First-principles data

gallium-doped wurtzite Al0.67Sc0.33N (8.33% of cation sites), (0001) growth plane, -1% biaxial strain, disorder represented by a single quasi-random Al28Sc16Ga4N48 supercell by DFT (r2SCAN) (remark: the same calculation in r2SCAN+rVV10 missed its lab check) => thickness-extensional coupling factor squared, k_t² 13.1 %
clean (0001) surface of cobalt in comparison with amorphous SiO2 bearing 4.1 OH per square nanometer, initial uptake of MoOF4 with no inhibitor, 10 Pa precursor partial pressure by transition-state theory on optB88-vdW//r2SCAN+rVV10 (no better than guessing on published processes) (remark: r2SCAN+rVV10 missed its lab check on sticking probabilities; first steps on ideal surfaces, not a film's selectivity; one patch of a glass that a learned potential made; the limits are for a further step that takes 1 s or no time; the slab has a lower form; this approach missed its lab check on selectivity; uptake on Co(0001) may be too high) => lower limit of log10 of the uptake-rate ratio Co(0001)/SiO2 at 250 °C -2.2, lower limit of log10 of the uptake-rate ratio Co(0001)/SiO2 at 400 °C -4.8, lower limit of log10 of the uptake-rate ratio Co(0001)/SiO2 at 550 °C -6.2, upper bound of log_10(r_Co(0001)/r_SiO2), r = uptake rate, at 250 °C 0.1, upper bound of log_10(r_Co(0001)/r_SiO2), r = uptake rate, at 400 °C 0.8, upper bound of log_10(r_Co(0001)/r_SiO2), r = uptake rate, at 550 °C 1.5
bond scission in CH2OH* yielding HCHO* + H* on hexagonal MoSi2(10-11) terminated by Si atoms by r2SCAN+rVV10//rev-vdW-DF2 (remark: the same calculation in rev-vdW-DF2 missed its lab check; the surface itself rearranges) => forward activation barrier from the adsorbed reactant 0.78 eV
Sn_S point defect in suspended monolayer 2H-WS2 by hybrid DFT (HSE06) (remark: such values missed their lab check) => transition level ε(1+/0) measured from the VBM 0.36 eV, transition level ε(1+/0) measured down from the CBM 2.01 eV, (+1/0) transition level referenced to vacuum -5.76 eV, transition level ε(0/1-) measured from the VBM 1.59 eV, transition level ε(0/1-) measured down from the CBM 0.77 eV, (0/-1) transition level referenced to vacuum -4.52 eV
aqueous H2NSO3⁻, singlet; ligand, in any protonation state: sulfamate by ωB97M-V/SMD//B3LYP-D4 with no outer waters => highest occupied orbital eigenvalue εH -9.889 eV, lowest unoccupied MO energy (orbital may be spatially diffuse) 1.047 eV, solvation free energy (continuum model) -295.9 kJ mol⁻¹, total dipole moment (COM origin) 5.49 D
4H-carborundum, Mo atom occupying a C lattice site, 2b site, 4 Si neighbours, mean distance 1.88 Å, μi = μi(elemental phase) by r2SCAN with HSE06 band edges (remark: not converged with the cell's size; not checked against measurements) => formation energy ΔEf with the Fermi level at the center of the bandgap 8.11 eV, equilibrium charge state for a mid-gap Fermi level 1 e
an O vacancy with added H near the interface of amorphous SiO2 on amorphous InGaZnO4 (model 2), 5.7 Å into the amorphous SiO2 from interface 2 by hybrid DFT (HSE06) (remark: one site in one model; this method missed its lab check) => isotropic Si-29 hyperfine coupling constant of the atom with the largest spin density, charge state 0 -1081.7 MHz
gas-phase dissociative electron attachment e⁻ + TiCl2(NEt2) → TiCl(NEt2) + Cl⁻ by r2SCAN-D4//ωB97X-D3(BJ) (remark: not checked against measurements) => thermochemical threshold Eth(0 K) 1.34 eV
amorphous mixed oxide of indium, gallium and zinc in the atomic proportions 2:1:3, O atom (bonded to 1 In, 1 Ga and 1 Zn; 3.35 Å from the defect) at interstitial H (charge +1; as a hydroxyl; nearest metals Ga at 2.4 Å, In at 2.6 Å, In at 2.7 Å, In at 2.8 Å and In at 3.1 Å) by DFT (r2SCAN) (remark: not checked against measurements; a learned potential made the glass; without the cell's charged background, about 0.2 eV higher per unit of positive charge; with the core hole its sign may differ) => O 1s binding energy shift without final-state effects, relative to the O average in the defect-free film -0.09 eV, ΔEB(O 1s, initial state) with respect to the same site in the defect-free cell 0.14 eV
gaseous benzaldehyde, C atom (bonded to H and 2 C; C-C 1.38 to 1.40 Å; one of 2 alike), free gas-phase molecule by RPBE ΔSCF on r2SCAN+rVV10 geometries => C 1s BE (vs. E_vac, one-point calibration to experiment) 290.52 eV, C 1s binding energy shift relative to C bonded to 4 H in gas-phase CH4 -0.32 eV
the reaction Mo(NH2)F3* → Mo(NH)F3* + H* on Mo/N-terminated β-Mo2N(001) by optB88-vdW//rev-vdW-DF2 (remark: this method puts whole depositions too far uphill) => surface reaction energy ΔE, each adsorbate in its own cell -0.11 eV
clean (0001) surface of ruthenium in comparison with amorphous HfO2 bearing 6.7 OH per square nanometer, initial uptake of HfCl4 after the inhibitor (dimethylamino)trimethylsilane (100 Pa; a layer with a one-molecule gap in each cell wherever it stays), 10 Pa precursor partial pressure by transition-state theory on rev-vdW-DF2//r2SCAN+rVV10 (no better than guessing on published processes) (remark: this method missed its lab check on sticking probabilities; first steps on ideal surfaces, not a film's selectivity; one patch of a glass that a learned potential made; this approach missed its lab check on selectivity; uptake on HfO2 may be too high; uptake on Ru(0001) may be too high) => log10 of the ratio of the uptake rate on Ru(0001) to that on HfO2 at 150 °C 0.0, log10 of the ratio of the uptake rate on Ru(0001) to that on HfO2 at 250 °C 0.0